First-principles data

| compound | system | method | remark | lower limit of log10 of the uptake-rate ratio Cu(111)/SiO2 at 150 °C | lower limit of log10 of the uptake-rate ratio Cu(111)/SiO2 at 250 °C | upper bound on log10 of the uptake-rate ratio, Cu(111) to SiO2, at 150 °C | upper bound on log10 of the uptake-rate ratio, Cu(111) to SiO2, at 250 °C |
|---|---|---|---|---|---|---|---|
| bare Cu(111) versus amorphous SiO2 with 4.1 OH per nm² | initial uptake of methoxo(methyl)bis(methylcyclopentadienyl)hafnium after the inhibitor (dimethylamino)trimethylsilane (100 Pa; a full layer wherever it stays), precursor at 10 Pa | transition-state theory on optB88-vdW//r2SCAN+rVV10 (no better than guessing on published processes) | r2SCAN+rVV10 missed its lab check on sticking probabilities; first steps on ideal surfaces, not a film's selectivity; one patch of a glass that a learned potential made; the limits are for a further step that takes 1 s or no time; the reference surface relaxed to a lower form; the slab has a lower form; this approach missed its lab check on selectivity; uptake on Cu(111) may be too high; uptake on SiO2 is rough | 25.7 | 21.0 | 33.8 | 27.6 |